crystal  system  theory  remark  result
3C-SiC (F-43m) with Sb on 6.25% of the C sites (3.0×10²¹ cm⁻³)  periodic array of neutral dopants, at the undoped r2SCAN lattice, no spin-orbit coupling  LAK on r²SCAN geometries  not checked against measurements  change in VBM energy due to doping, with the host atom cores as reference 0.672 eV; unfolded weight at the valence band edge E_v 54 %; atom-projected weight of Sb at the valence band edge E_V 30 %; doping-induced conduction band edge shift (aligned at the host cores) -0.336 eV; unfolded spectral weight of the conduction band minimum 96 %; Sb character of the CBM 8.2 %
heavily doped InP (F-43m) with 3.12% substitution of P by Bi ([Bi] = 6.1×10²⁰ cm⁻³)  periodic impurity array (q = 0), undoped r2SCAN+rVV10 latt. params., w/o SOC  HSE06 on r²SCAN geometries  not checked against measurements  change in VBM energy due to doping, with the host atom cores as reference 0.125 eV; unfolded weight at the valence band edge E_v 88 %; atom-projected weight of Bi at the valence band edge E_V 10 %; doping-induced conduction band edge shift (aligned at the host cores) 0.012 eV; unfolded spectral weight of the conduction band minimum 97 %; Bi character of the CBM 0.9 %
antimony-doped 4H-SiC (P6_3mc) containing 1.3×10²¹ cm⁻³ of substitutional Sb_Si (2.78% of that sublattice)  neutral impurity under periodic boundary conditions, cubic-like (k) site surrounded by 4 C, site-symmetry group 3m, cell held at the undoped r2SCAN lattice, without spin-orbit coupling  HSE06 on r²SCAN geometries  not checked against measurements; another form is close in energy, and other methods may prefer it  change in VBM energy due to doping, with the host atom cores as reference -0.049 eV; unfolded weight at the valence band edge E_v 99 %; atom-projected weight of Sb at the valence band edge E_V 1.2 %; doping-induced conduction band edge shift (aligned at the host cores) -0.133 eV; unfolded spectral weight of the conduction band minimum 99 %; Sb character of the CBM 7.1 %
boron-doped 4H-SiC (P6_3mc) containing 1.3×10²¹ cm⁻³ of substitutional B_Si (2.78% of that sublattice)  periodic supercell, dopant charge state q = 0, h site next to 4 C, undoped r2SCAN cell parameters, site point group 3m, SOC not included  TASK on r²SCAN geometries  not checked against measurements; another form is close in energy, and other methods may prefer it  change in VBM energy due to doping, with the host atom cores as reference 0.168 eV; unfolded weight at the valence band edge E_v 93 %; atom-projected weight of B at the valence band edge E_V 1.6 %; doping-induced conduction band edge shift (aligned at the host cores) 0.113 eV; unfolded spectral weight of the conduction band minimum 99 %; B character of the CBM 0.2 %
4H-SiC (space group P6₃mc) with 0.781% of the C atoms replaced by As (3.8×10²⁰ cm⁻³)  periodic supercell, dopant charge state q = 0, h site next to 4 Si, undoped r2SCAN cell parameters, site point group 3m, SOC not included  LAK on r²SCAN geometries  not checked against measurements; another form is close in energy, and other methods may prefer it  change in VBM energy due to doping, with the host atom cores as reference 0.014 eV; unfolded weight at the valence band edge E_v 98 %; atom-projected weight of As at the valence band edge E_V 2.0 %; doping-induced conduction band edge shift (aligned at the host cores) -0.066 eV; unfolded spectral weight of the conduction band minimum 90 %; As character of the CBM 1.0 %
3C-SiC (F-43m) with P on 3.12% of the Si sites (1.5×10²¹ cm⁻³)  periodic array of neutral dopants, at the undoped r2SCAN lattice, no spin-orbit coupling  HSE06 on r²SCAN geometries  not checked against measurements  change in VBM energy due to doping, with the host atom cores as reference -0.052 eV; unfolded weight at the valence band edge E_v 99 %; atom-projected weight of P at the valence band edge E_V 0.8 %; doping-induced conduction band edge shift (aligned at the host cores) -0.095 eV; unfolded spectral weight of the conduction band minimum 99 %; P character of the CBM 4.2 %
In2O3 (Ia-3) with Mo on 6.25% of the In sites (1.9×10²¹ cm⁻³)  periodic array of neutral dopants, site beside 6 O, at the undoped r2SCAN lattice, site symmetry -3, no spin-orbit coupling  LAK on r²SCAN geometries  not checked against measurements; another form is close in energy, and other methods may prefer it; dopant states pin the Fermi level, so the carrier count is an estimate  change in VBM energy due to doping, with the host atom cores as reference -0.048 eV; unfolded weight at the valence band edge E_v 85 %; atom-projected weight of Mo at the valence band edge E_V 0.5 %; spin splitting at the top of the valence band (E_minority − E_majority) 0.032 eV; doping-induced conduction band edge shift (aligned at the host cores) 0.131 eV; unfolded spectral weight of the conduction band minimum 77 %
zinc-blende SiC (3C, F-43m) with 3.7% P substitution on the C sublattice (1.8×10²¹ dopants/cm³)  periodic dopants in charge state q = 0, undoped lattice parameters from r2SCAN, w/o SOC  TASK on r²SCAN geometries  not checked against measurements  change in VBM energy due to doping, with the host atom cores as reference 0.009 eV; unfolded weight at the valence band edge E_v 96 %; atom-projected weight of P at the valence band edge E_V 6.9 %; doping-induced conduction band edge shift (aligned at the host cores) -0.177 eV; unfolded spectral weight of the conduction band minimum 98 %; P character of the CBM 3.9 %
fluorine-doped β-Ga2O3 (C2/m) at a doping level of 6.3×10²⁰ cm⁻³ (1.11% of the oxygen sites)  periodically repeated neutral dopants, site with 3 Ga neighbors (1 tetrahedrally coordinated), r2SCAN lattice constants of the pristine host, site symmetry m, no SOC  TASK on r²SCAN geometries  not checked against measurements; another form is close in energy, and other methods may prefer it  change in VBM energy due to doping, with the host atom cores as reference -0.018 eV; unfolded weight at the valence band edge E_v 97 %; atom-projected weight of F at the valence band edge E_V 0.0 %; doping-induced conduction band edge shift (aligned at the host cores) -0.072 eV; unfolded spectral weight of the conduction band minimum 99 %; F character of the CBM 0.3 %
2H-MoS2 (space group P63/mmc) with P replacing 2.08% of the S atoms (7.7×10²⁰ cm⁻³)  layered bulk, periodic dopants (q = 0), undoped r2SCAN+rVV10 cell, w/o SOC  TASK on r²SCAN+rVV10 geometries  not checked against measurements  change in VBM energy due to doping, with the host atom cores as reference 0.108 eV; unfolded weight at the valence band edge E_v 93 %; atom-projected weight of P at the valence band edge E_V 3.9 %; doping-induced conduction band edge shift (aligned at the host cores) 0.019 eV; unfolded spectral weight of the conduction band minimum 96 %; P character of the CBM 0.1 %
SiGe (F-43m) with Ga on 6.25% of the Si sites (1.5×10²¹ cm⁻³)  ordered alloy, periodic array of neutral dopants, at the undoped r2SCAN lattice, no spin-orbit coupling  TASK on r²SCAN geometries  not checked against measurements  change in VBM energy due to doping, with the host atom cores as reference 0.208 eV; unfolded weight at the valence band edge E_v 95 %; atom-projected weight of Ga at the valence band edge E_V 5.4 %; doping-induced conduction band edge shift (aligned at the host cores) 0.121 eV; unfolded spectral weight of the conduction band minimum 98 %; Ga character of the CBM 2.3 %
InGaZnO4 (space group R3m) doped with 3.1×10²¹ cm⁻³ Ce on 25% of the Ga sites  non-SOC calculation, crystal with distinct Ga and Zn layers, ordered array of charge-neutral dopants, undoped lattice constants from r2SCAN  DFT (r2SCAN)  not checked against measurements; its carriers are neither clearly free nor bound  change in VBM energy due to doping, with the host atom cores as reference -0.037 eV; unfolded weight at the valence band edge E_v 88 %; atom-projected weight of Ce at the valence band edge E_V 0.5 %; spin splitting at the top of the valence band (E_minority − E_majority) 0.005 eV
P-doped 2H-WS2 (P63/mmc, 6.25% of S sites substituted, 2.3×10²¹ cm⁻³)  layered bulk, periodic dopants (q = 0), undoped r2SCAN+rVV10 cell, w/o SOC  r²SCAN on r²SCAN+rVV10 geometries  not checked against measurements  change in VBM energy due to doping, with the host atom cores as reference 0.273 eV; unfolded weight at the valence band edge E_v 88 %; atom-projected weight of P at the valence band edge E_V 9.9 %; doping-induced conduction band edge shift (aligned at the host cores) 0.062 eV; unfolded spectral weight of the conduction band minimum 94 %; P character of the CBM 0.7 %
zinc-blende SiC (3C, F-43m) with 6.25% Sb substitution on the Si sublattice (3.0×10²¹ dopants/cm³)  periodic dopants in charge state q = 0, undoped lattice parameters from r2SCAN, w/o SOC  LAK on r²SCAN geometries  not checked against measurements  change in VBM energy due to doping, with the host atom cores as reference -0.114 eV; unfolded weight at the valence band edge E_v 97 %; atom-projected weight of Sb at the valence band edge E_V 3.3 %; doping-induced conduction band edge shift (aligned at the host cores) -0.238 eV; unfolded spectral weight of the conduction band minimum 98 %; Sb character of the CBM 14 %
InGaZnO4 (R3m) with Ge on 11.1% of the Zn sites (1.4×10²¹ cm⁻³)  crystal with Ga and Zn in separate layers, periodic array of neutral dopants, at the undoped r2SCAN lattice, no spin-orbit coupling  DFT (r2SCAN)  not checked against measurements  change in VBM energy due to doping, with the host atom cores as reference -0.165 eV; unfolded weight at the valence band edge E_v 71 %; atom-projected weight of Ge at the valence band edge E_V 0.1 %; doping-induced conduction band edge shift (aligned at the host cores) -0.191 eV; unfolded spectral weight of the conduction band minimum 97 %; Ge character of the CBM 2.2 %
In2O3 (cubic, Ia-3) with 6.25% Si occupancy of the In sublattice (1.9×10²¹ cm⁻³)  periodic neutral impurity centers of point group -3, first coordination shell of 6 O, pristine r2SCAN lattice vectors, non-SOC calculation  HSE06 on r²SCAN geometries  not checked against measurements; another form is close in energy, and other methods may prefer it  change in VBM energy due to doping, with the host atom cores as reference 0.012 eV; unfolded weight at the valence band edge E_v 78 %; atom-projected weight of Si at the valence band edge E_V 0.1 %; doping-induced conduction band edge shift (aligned at the host cores) -0.282 eV; unfolded spectral weight of the conduction band minimum 97 %; Si character of the CBM 2.1 %
Sn-doped In2O3 (Ia-3, 9.5×10²⁰ cm⁻³, 3.12% of In sites substituted)  periodic neutral impurity centers of point group -3, first coordination shell of 6 O, pristine r2SCAN lattice vectors, non-SOC calculation  HSE06 on r²SCAN geometries  not checked against measurements; another form is close in energy, and other methods may prefer it  change in VBM energy due to doping, with the host atom cores as reference -0.041 eV; unfolded weight at the valence band edge E_v 97 %; atom-projected weight of Sn at the valence band edge E_V 0.1 %; doping-induced conduction band edge shift (aligned at the host cores) -0.183 eV; unfolded spectral weight of the conduction band minimum 99 %; Sn character of the CBM 2.8 %
heavily doped GaAs (F-43m) with 3.7% substitution of Ga by Mg ([Mg] = 8.1×10²⁰ cm⁻³)  periodic dopants in charge state q = 0, undoped lattice parameters from r2SCAN, w/o SOC  HSE06 on r²SCAN geometries  not checked against measurements  change in VBM energy due to doping, with the host atom cores as reference 0.097 eV; unfolded weight at the valence band edge E_v 97 %; atom-projected weight of Mg at the valence band edge E_V 0.6 %; doping-induced conduction band edge shift (aligned at the host cores) 0.069 eV; unfolded spectral weight of the conduction band minimum 94 %; Mg character of the CBM 0.1 %
zinc-blende SiC (3C, F-43m) with 3.12% Ge substitution on the Si sublattice (1.5×10²¹ dopants/cm³)  periodic dopants in charge state q = 0, undoped lattice parameters from r2SCAN, w/o SOC  DFT (r2SCAN)  not checked against measurements  change in VBM energy due to doping, with the host atom cores as reference 0.010 eV; unfolded weight at the valence band edge E_v 99 %; atom-projected weight of Ge at the valence band edge E_V 1.3 %; doping-induced conduction band edge shift (aligned at the host cores) 0.021 eV; unfolded spectral weight of the conduction band minimum 99 %; Ge character of the CBM 2.4 %
P-doped SiGe (F-43m, 6.25% of Ge sites substituted, 1.5×10²¹ cm⁻³)  ordered alloy, neutral dopants in a periodic supercell, undoped r2SCAN lattice parameters, without SOC  TASK on r²SCAN geometries  not checked against measurements  change in VBM energy due to doping, with the host atom cores as reference -0.125 eV; unfolded weight at the valence band edge E_v 97 %; atom-projected weight of P at the valence band edge E_V 2.3 %; doping-induced conduction band edge shift (aligned at the host cores) -0.146 eV; unfolded spectral weight of the conduction band minimum 97 %; P character of the CBM 5.9 %
P-4m2 Si3Ge doped with 1.5×10²¹ cm⁻³ Ga (12.5% of the Ge sites)  ordered alloy, neutral dopants in a periodic supercell, undoped r2SCAN lattice parameters, without SOC  HSE06 on r²SCAN geometries  not checked against measurements  change in VBM energy due to doping, with the host atom cores as reference 0.198 eV; unfolded weight at the valence band edge E_v 95 %; atom-projected weight of Ga at the valence band edge E_V 7.1 %; doping-induced conduction band edge shift (aligned at the host cores) 0.108 eV; unfolded spectral weight of the conduction band minimum 95 %; Ga character of the CBM 3.8 %
InGaZnO4 (space group R3m) doped with 3.1×10²¹ cm⁻³ Ge on 25% of the In sites  non-SOC calculation, crystal with distinct Ga and Zn layers, ordered array of charge-neutral dopants, undoped lattice constants from r2SCAN  LAK on r²SCAN geometries  not checked against measurements  change in VBM energy due to doping, with the host atom cores as reference 0.038 eV; unfolded weight at the valence band edge E_v 97 %; atom-projected weight of Ge at the valence band edge E_V 0.0 %; doping-induced conduction band edge shift (aligned at the host cores) -0.331 eV; unfolded spectral weight of the conduction band minimum 93 %; Ge character of the CBM 8.3 %
3C-SiC (F-43m) with As on 1.56% of the Si sites (7.6×10²⁰ cm⁻³)  periodic array of neutral dopants, at the undoped r2SCAN lattice, no spin-orbit coupling  TASK on r²SCAN geometries  not checked against measurements  change in VBM energy due to doping, with the host atom cores as reference -0.025 eV; unfolded weight at the valence band edge E_v 99 %; atom-projected weight of As at the valence band edge E_V 0.2 %; doping-induced conduction band edge shift (aligned at the host cores) -0.051 eV; unfolded spectral weight of the conduction band minimum 100 %; As character of the CBM 2.2 %
heavily doped GaAs (F-43m) with 3.7% substitution of Ga by Be ([Be] = 8.1×10²⁰ cm⁻³)  periodic dopants in charge state q = 0, undoped lattice parameters from r2SCAN, w/o SOC  LAK on r²SCAN geometries  not checked against measurements  change in VBM energy due to doping, with the host atom cores as reference 0.059 eV; unfolded weight at the valence band edge E_v 99 %; atom-projected weight of Be at the valence band edge E_V 0.7 %; doping-induced conduction band edge shift (aligned at the host cores) 0.069 eV; unfolded spectral weight of the conduction band minimum 96 %; Be character of the CBM 0.4 %
crystalline germanium (Fd-3m) with 6.8×10²⁰ cm⁻³ of silicon impurities occupying 1.56% of the lattice sites  periodic dopants in the neutral charge state, undoped r2SCAN lattice vectors, spin-orbit effects omitted, bottom of the conduction band taken at L  HSE06 on r²SCAN geometries  not checked against measurements  change in VBM energy due to doping, with the host atom cores as reference -0.010 eV; unfolded weight at the valence band edge E_v 100 %; atom-projected weight of Si at the valence band edge E_V 1.0 %; doping-induced conduction band edge shift (aligned at the host cores) 0.003 eV; unfolded spectral weight of the conduction band minimum 100 %; Si character of the CBM 1.4 %
2H-WSe2 (space group P63/mmc) with As replacing 2.08% of the Se atoms (6.7×10²⁰ cm⁻³)  layered bulk, periodic dopants (q = 0), undoped r2SCAN+rVV10 cell, w/o SOC  LAK on r²SCAN+rVV10 geometries  not checked against measurements  change in VBM energy due to doping, with the host atom cores as reference 0.085 eV; unfolded weight at the valence band edge E_v 95 %; atom-projected weight of As at the valence band edge E_V 2.8 %; doping-induced conduction band edge shift (aligned at the host cores) 0.030 eV; unfolded spectral weight of the conduction band minimum 98 %; As character of the CBM 0.2 %
GaN (P63mc) with Cd on 2.08% of the Ga sites (9.2×10²⁰ cm⁻³)  periodic array of neutral dopants, at the undoped r2SCAN lattice, no spin-orbit coupling  DFT (r2SCAN)  not checked against measurements  change in VBM energy due to doping, with the host atom cores as reference 0.114 eV; unfolded weight at the valence band edge E_v 74 %; atom-projected weight of Cd at the valence band edge E_V 4.3 %; spin splitting at the top of the valence band (E_minority − E_majority) 0.070 eV; doping-induced conduction band edge shift (aligned at the host cores) 0.033 eV; unfolded spectral weight of the conduction band minimum 99 %
heavily doped SiGe (F-43m) with 0.926% substitution of Ge by Ga ([Ga] = 2.2×10²⁰ cm⁻³)  ordered alloy, neutral dopants in a periodic supercell, undoped r2SCAN lattice parameters, without SOC  LAK on r²SCAN geometries  not checked against measurements  change in VBM energy due to doping, with the host atom cores as reference 0.043 eV; unfolded weight at the valence band edge E_v 97 %; atom-projected weight of Ga at the valence band edge E_V 1.6 %; doping-induced conduction band edge shift (aligned at the host cores) 0.017 eV; unfolded spectral weight of the conduction band minimum 99 %; Ga character of the CBM 0.3 %
Ta-doped ZnO (P63mc, 2.08% of Zn sites substituted, 8.8×10²⁰ cm⁻³)  ordered doping, neutral 3m-symmetry centers, lattice parameters constrained to undoped r2SCAN values, excluding spin-orbit coupling  LAK on r²SCAN geometries  not checked against measurements  change in VBM energy due to doping, with the host atom cores as reference -0.038 eV; unfolded weight at the valence band edge E_v 82 %; atom-projected weight of Ta at the valence band edge E_V 0.1 %
zinc-blende SiC (3C, F-43m) with 6.25% P substitution on the Si sublattice (3.0×10²¹ dopants/cm³)  periodic dopants in charge state q = 0, undoped lattice parameters from r2SCAN, w/o SOC  LAK on r²SCAN geometries  not checked against measurements  change in VBM energy due to doping, with the host atom cores as reference -0.099 eV; unfolded weight at the valence band edge E_v 98 %; atom-projected weight of P at the valence band edge E_V 1.7 %; doping-induced conduction band edge shift (aligned at the host cores) -0.171 eV; unfolded spectral weight of the conduction band minimum 99 %; P character of the CBM 8.4 %
SnO2 (P42/mnm) with Ce on 3.12% of the Sn sites (8.6×10²⁰ cm⁻³)  periodic array of neutral dopants, at the undoped r2SCAN lattice, no spin-orbit coupling  LAK on r²SCAN geometries  not checked against measurements  change in VBM energy due to doping, with the host atom cores as reference -0.008 eV; unfolded weight at the valence band edge E_v 99 %; atom-projected weight of Ce at the valence band edge E_V 0.0 %; doping-induced conduction band edge shift (aligned at the host cores) 0.179 eV; unfolded spectral weight of the conduction band minimum 92 %; Ce character of the CBM 0.2 %
Ga-doped Si3Ge (P-4m2, 3.12% of Ge sites substituted, 3.8×10²⁰ cm⁻³)  ordered alloy, neutral dopants in a periodic supercell, undoped r2SCAN lattice parameters, without SOC  LAK on r²SCAN geometries  not checked against measurements  change in VBM energy due to doping, with the host atom cores as reference 0.077 eV; unfolded weight at the valence band edge E_v 95 %; atom-projected weight of Ga at the valence band edge E_V 3.5 %; doping-induced conduction band edge shift (aligned at the host cores) 0.035 eV; unfolded spectral weight of the conduction band minimum 99 %; Ga character of the CBM 0.7 %